Q: What does optB86b-vdW on r²SCAN geometries give for Co replacing C (CoC) in NbC (Fm-3m) (remark: not checked against measurements)?
A: The solution energy (against bulk Co and diamond) is 2.42 eV.

Q: What does r²SCAN give for Al replacing Si (AlSi) in ZrSiO4 (I41/amd) (charge state -1) (remark: such values missed their lab check, which had only other elements)?
A: The initial-state Zr 3d binding-energy shift from the perfect crystal (mean over 2 atoms 3.0 Å from the defect's centre) is -0.47 eV and the initial-state Zr 3d binding-energy shift from the perfect crystal (mean over 2 atoms 3.6 Å from the defect's centre) is -0.47 eV.

Task: estimate the PBE0-D3(BJ) result for gaseous Hf(NMe2)4(NHMe2).
Answer: dipole moment 3.69 D, HOMO energy -5.10 eV, calculated HOMO-LUMO gap 4.69 eV, zero-point energy 1102.6 kJ/mol, standard entropy at 298 K 708 J/(mol K) and harmonic wavenumber of the strongest infrared band 2947 cm-1

Q: What does RPBE on r²SCAN+rVV10 geometries give for a shorted capacitor of wurtzite Zn0.67Mg0.33O (0001) between N-ended TaN(111) electrodes (8 cation planes thick, ordered alloy with zigzag chains of the rarer cation, rock-salt TaN strained to fit the film, abrupt single-domain model) (remark: the same calculation in HSE06 missed its lab check; an electrode reconstructed; sensitive to the k-mesh; carriers spilled into the film in r2SCAN+rVV10, so barriers and fields reflect a pinned band edge, not the interface)?
A: The electron barrier (interface that the polarization points away from) is -0.62 eV, the electron barrier (interface that the polarization points toward) is -0.09 eV, the hole barrier (interface that the polarization points away from) is 2.45 eV and the hole barrier (interface that the polarization points toward) is 1.92 eV.

Q: What does r²SCAN+rVV10//rev-vdW-DF2 give for an adlayer of MoCp on Si-terminated hexagonal MoSi2(10-11) (slab area 1.78 × 10⁻¹⁴ cm² per cell) (remark: not checked against measurements; the surface itself rearranges; may be too high, as it was run without spin)?
A: The mean formation energy per adsorbate (3.4 per nm², against Mo(s), CH4(g) and H2(g)) is 4.96 eV and the mean formation energy per adsorbate (4.5 per nm², against Mo(s), CH4(g) and H2(g)) is 5.67 eV.

Task: estimate the PBEsol + a wind-force scattering model result for the exchange of a host Si atom with a neighboring Si vacancy in YSi (Cmcm) (jump vector (0, -0.15, -0.5) in fractional coordinates, jump length 2.5 Å) (remark: the same calculation in r2SCAN missed its lab check; not relaxed in its magnetic state; its sign is often wrong in transition metals).
Answer: electron-wind coefficient K, the wind's effective charge times the resistivity (negative if pushed along the electron flow) (current along the jump) 82 μΩ cm

Q: What does HSE06 on r²SCAN geometries give for an In atom (bonded to 5 O at 2.13 to 2.54 Å) in In-Ga-Zn oxide (amorphous, 5:1:6 metal atomic ratio) (quenched sample no. 2, free of defects) (remark: such values missed their lab check, which had only other elements; a learned potential made the glass)?
A: The quadrupole coupling C_Q of ¹¹⁵In is -196 MHz.

Q: What does rev-vdW-DF2 give for the reaction CH* + O* → OH* + C* on Rh(211)?
A: The C-H distance in the transition state (breaking bond) is 1.35 Å, the H-O distance in the transition state (forming bond) is 1.22 Å, the magnitude of the transition state's imaginary frequency (rigid slab) is 1385 cm-1, the net Bader charge on the adsorbate in the transition state is -0.88 e and the zero-point correction to the forward barrier is -0.10 eV.

Task: estimate the RPBE result for C at an interstitial site (C_i) in Ge (at the measured lattice, charge +1, C2v symmetry, local vibrational mode: the 2nd highest of 2).
Answer: harmonic wavenumber (64-site cell, one k-point) 749 cm-1

Q: What does r²SCAN+rVV10 give for a substrate-free ZrO2 film with a thickness of 5 cation layers, cut parallel to the (111) plane of the polar Pca21 crystal (clean slab at -1.5% equibiaxial strain, polar axis along [001]) (remark: not checked against measurements)?
A: The mean bond length of O bound to 2 cations (at the polarization's positive face) is 2.02 Å, the mean Bader charge of O bound to 2 cations (at the polarization's positive face) is -1.29 e, the mean bond length of O bound to 3 cations (at the polarization's positive face) is 2.17 Å, the mean Bader charge of O bound to 3 cations (at the polarization's positive face) is -1.35 e, the mean bond length of O bound to 4 cations (at the polarization's positive face) is 2.18 Å and the mean Bader charge of O bound to 4 cations (at the polarization's positive face) is -1.35 e.

Task: estimate the HSE result for antisite N on the Al sublattice (NAl) in AlN (total magnetic moment 1 μB for q = -3 and 0 μB for q = -4, metastable configuration at q = -3) (remark: an unsure charge correction; such values missed their lab check).
Answer: relaxation energy (charge -3, from the geometry of charge -4) 1.57 eV and relaxation energy (charge -4, from the geometry of charge -3) 1.19 eV

Q: What does transition-state theory on optB88-vdW//r²SCAN+rVV10 (no better than guessing on published processes) give for the initial uptake of (2,4-dimethylpentadienyl)(ethylcyclopentadienyl)ruthenium after the inhibitor aniline (100 Pa; a full layer wherever it stays) on pristine TiN(100) against an amorphous SiO2 surface carrying 4.1 OH groups per nm² (at 10 Pa precursor) (remark: r2SCAN+rVV10 missed its lab check on sticking probabilities; first steps on ideal surfaces, not a film's selectivity; one patch of a glass that a learned potential made; the slab has a lower form; this approach missed its lab check on selectivity; uptake on SiO2 is rough; uptake on TiN(100) is rough)?
A: The log10 of the uptake rate on TiN(100) over that on SiO2 (250 °C) is -48.0 and the log10 of the uptake rate on TiN(100) over that on SiO2 (350 °C) is -41.3.

Task: estimate the ωB97M-V//ωB97X-D3(BJ) result for the gas-phase ion-pair formation e⁻ + BF3(NCMe) → BF2(NCMe)⁺ + F⁻ + e⁻ (NCMe: acetonitrile) (remark: not checked against measurements).
Answer: thermochemical threshold energy at 0 K 8.92 eV

Q: What does rev-vdW-DF2 give for HfNCl2 adsorbed on Hf/N-terminated HfN(100) (remark: the program warned about an electronic state)?
A: The shortest bond from adsorbate Hf to surface N is 2.12 Å, the shortest bond from adsorbate Hf to surface Hf is 2.99 Å, the shortest bond from adsorbate Cl to surface Hf is 2.68 Å, the shortest bond from adsorbate N to surface Hf is 2.01 Å, the Hf-Cl bond length within the adsorbate is 2.50 Å and the Hf-N bond length within the adsorbate is 1.86 Å.

Q: What does RPBE//r²SCAN+rVV10 give for the reaction C6H5* + H2 → C6H6 + H* at a full inhibitor layer of benzenethiol (bound by PhSH → C6H5* + S* + ½ H2; 2.0 per nm²) on bare Mo(110) (1.54 nm² cell) (remark: r2SCAN+rVV10 missed its lab check on layers' densities and losses; a lower path may exist; the saddle may be that of another motion)?
A: The activation barrier (from the adsorbed state) is 0.43 eV, the transition-state energy (relative to the separated reactants) is 0.48 eV and the largest barrier from a minimum on the path itself is 0.70 eV.

Task: estimate the a collision-limit estimate on ωB97M-V//PBE0-D3(BJ) result for the gas-phase reaction Pt(nacnac)2 → Pt(nacnac) + nacnac (nacnac: N,N'-dimethyl-2,4-pentanediiminato) (remark: not checked against measurements).
Answer: log10 of an upper bound on the high-pressure rate constant in s⁻¹ (200 °C) -20.6, log10 of an upper bound on the high-pressure rate constant in s⁻¹ (300 °C) -12.9 and log10 of an upper bound on the high-pressure rate constant in s⁻¹ (400 °C) -7.5

Task: estimate the r²SCAN result for an N DB (backed by 2 Si) near the Si(001)/nitrided SiO2 interface (1.9 Å into the amorphous SiO2 from interface 2, total charge 0, reaction: N-H → bare N + H in a nearby bond) (remark: one path at one site in one model; only H's modes are counted; not checked against measurements).
Answer: zero-point correction to the forward barrier (with hydrogen) -0.185 eV, zero-point correction to the forward barrier (with deuterium) -0.131 eV, zero-point correction to the reverse barrier (with hydrogen) -0.099 eV, zero-point correction to the reverse barrier (with deuterium) -0.070 eV, zero-point correction to the reaction energy (with hydrogen) -0.086 eV and zero-point correction to the reaction energy (with deuterium) -0.061 eV

Task: estimate the optB88-vdW//r²SCAN+rVV10 result for the reaction N-H* + Ti(NMe2)4 → N-Ti(NMe2)3* + HNMe2 (Ti(NMe2)4 = tetrakis(dimethylamido)titanium) at a full inhibitor layer of acetylacetone (enol) (bound by Hacac + NH2* → C5H7O2* + NH3; 3.4 per nm²) on a-Si3N4 with 4.3 NH2/nm² and 4.3 NH/nm² (1.16 nm² of surface per supercell) (remark: not checked against measurements; from a constrained structure, not a true saddle; its edge-sharing tetrahedra may be unusually reactive; one patch of a glass that a learned potential made; the slab has a lower form).
Answer: transition-state energy (relative to the separated reactants) 6.28 eV, activation barrier (from the adsorbed state) 7.26 eV and shift of the transition-state energy by the inhibitor (inhibited less uninhibited surface, each at its best site) 6.87 eV

Q: What does r²SCAN+rVV10 give for orthorhombic antipolar Hf0.25Zr0.75O2 (space group No. 61, Pbca) containing cerium on 6.25% of its cation sites (zero pressure, one Zr23Hf7Ce2O64 SQS) (remark: not checked against measurements)?
A: The energy relative to the polar Pca21 phase is -11.5 meV per formula unit.

Q: What does harmonic transition-state theory on optB88-vdW//rev-vdW-DF2 give for dissociation of adsorbed AlH(CH3)F into adsorbed AlH(CH3) and an adsorbed F atom on Al-terminated γ-TiAl(110) (remark: the same calculation in rev-vdW-DF2 missed its lab check on barriers)?
A: The log10 of the forward rate constant in s⁻¹ (200 °C) is 7.8, the log10 of the forward rate constant in s⁻¹ (300 °C) is 8.7, the log10 of the forward rate constant in s⁻¹ (400 °C) is 9.3, the log10 of the backward rate constant in s⁻¹ (300 °C, per site at unit coverages) is 11.7 and the log10 of the reaction probability per collision from the gas (300 °C) is 0.0.

Task: estimate the RPBE ΔSCF on r²SCAN+rVV10 geometries result for an O atom (bonded to C; O-C 1.14 Å) of intact adsorbed W(CO)6 on bare TiN (100) substrate (adsorption density 0.86 nm⁻²) (remark: its lab check passed, but had no case like this; a charge-transfer final state, so the main line may lie higher).
Answer: core-level O 1s binding energy (from the Fermi level, calibrated to one measured line) 533.42 eV

Task: estimate the r²SCAN result for an O atom (bonded to 2 In and 1 Zn; 2.93 Å from the defect) at an O vacancy (charge +2; the missing O was bonded to 1 Ga and 3 Zn; nearest metals Zn at 2.1 Å, Zn at 2.6 Å, Zn at 2.7 Å, Ga at 2.9 Å and In at 3.5 Å) in InGaZnO4 with an amorphous structure (remark: not checked against measurements; a learned potential made the glass; without the cell's charged background, about 0.2 eV higher per unit of positive charge; with the core hole its sign may differ).
Answer: initial-state O 1s binding-energy shift (relative to its element's mean in the defect-free film) -0.22 eV and initial-state O 1s binding-energy shift (relative to the same atom without the defect) 0.12 eV

Q: What does PBEsol on HSE06 geometries give for substitutional Co (CoSi) in Si (charge -2, spin 3/2, about Td symmetry, nucleus: Co with 4 Si at 2.31 Å, part of the defect and with the most spin) (remark: transition-metal guests' couplings missed their lab check; sensitive to the k-mesh; the orbital term is left out, and may be large)?
A: The isotropic ⁵⁹Co hyperfine coupling a is -19.7 MHz and the axial ⁵⁹Co hyperfine coupling b (A∥ = a + 2b) is 0.00 MHz.

Task: estimate the LC-ωPBE-D3(BJ)/SMD//B3LYP-D4 result for the rupture of the Si–N linkage upon H2PO4⁻ attack on Si(NH2)3–NHSiH3 (a molecular model of silicon nitride) in aqueous media (extra explicit waters: 3, etchant: 1 M, mechanism: associative) (remark: this method missed its lab check).
Answer: Gibbs energy of the product complex relative to the separated reactants (25 °C) -25.9 kJ/mol

Task: estimate the r²SCAN on HSE06 geometries result for C on O's site next to Ge on Si's site in alpha-quartz SiO2 (P3221) (charge -1, spin 1/2, about C1 symmetry, nucleus: O with 1 Si at 1.60 Å and 1 Ge at 1.78 Å, 2.93 Å from the atom with the most spin) (remark: in a test radical the isotropic part was over 25% off the all-electron value).
Answer: isotropic ¹⁷O hyperfine coupling a -3.12 MHz and axial ¹⁷O hyperfine coupling b (A∥ = a + 2b) -2.72 MHz

Q: What does ωB97X-D3(BJ) give for the gas-phase reaction Ru(chd)(CO)2 + SiH(OSiH3)3 → RuH(Si(OSiH3)3)(chd)(CO)2 (second reactant: a molecular model of a hydride; surface modeled: silica; chd: 1,3-cyclohexadiene) (remark: the bond is only partly broken in the product)?
A: The Hirshfeld charge on the Ru in the product is 0.26 e.

Task: estimate the BEEF-vdW on rescaled rev-vdW-DF2 geometries result for S ingress at the Al-terminated (100) face of RuAl (sulfur coverage 1.4 nm⁻², from the most favorable site on the surface to the most favorable one at most 2.15 Å beneath it) (remark: not checked against measurements; the saddle leads to a state with a displaced host atom).
Answer: overall barrier (without zero-point energy) 4.91 eV

Q: What does HSE give for polar orthorhombic (Pca21) Hf0.5Zr0.5O2 with Al on 6.25% of the cation sites, Ge on 3.12% of the cation sites and compensating vacancies on 1.56% of the O sites (stress-free, one quasi-random Zr15Hf14Al2GeO63 cell, single domain, axis 1 the long one and 3 along the polarization as counted from fluorite) (remark: not checked against measurements; the polar phase is strongly distorted)?
A: The elastic constant C11 is 267 GPa, the elastic constant C22 is 393 GPa, the elastic constant C33 is 397 GPa, the elastic constant C23 is 133 GPa, the elastic constant C13 is 74 GPa and the elastic constant C12 is 111 GPa.

Task: estimate the r²SCAN+rVV10//rev-vdW-DF2 result for the reaction Ru(acac)2* + O* → Ru(acac)* + CH3C(O)2CHC(CH3)O* on Ru(10-15) (acac: acetylacetonate) (remark: this method puts whole depositions too far uphill).
Answer: reaction energy (each species adsorbed separately) 0.23 eV

Task: estimate the HSE06 on r²SCAN+rVV10 geometries result for polar orthorhombic (Pca21) HfO2 with 12.5% Ce on the cation sites, the dopants filling adjacent cation planes in turn, normal to the a axis (stress-free Hf28Ce4O64 supercell, lowest-barrier unconstrained polarization reversal pathway found in 32 f.u.).
Answer: calculated band gap (at the transition state) 3.7 eV

Q: What does ωB97M-V//ωB97X-D3(BJ) give for the gas-phase dissociation AlF3(thf) → AlF3 + THF (thf: tetrahydrofuran) (remark: not checked against measurements)?
A: The bond dissociation energy at 0 K is 1.67 eV.

Task: estimate the r²SCAN+rVV10 result for the reaction RuCp2 → C10H9Ru* + H* (by C-H scission; RuCp2 = bis(cyclopentadienyl)ruthenium) at a full inhibitor layer of aniline (bound by aniline → C6H6N* + ½ H2; 5.4 per nm²), less one molecule per cell, on bare Cu(111) (1.48 nm² cell) (remark: not checked against measurements; a higher saddle may lie on the way).
Answer: transition-state energy (relative to the separated reactants) 2.77 eV, activation barrier (from the adsorbed state) 3.38 eV and shift of the transition-state energy by the inhibitor (inhibited less uninhibited surface, each at its best site) 2.55 eV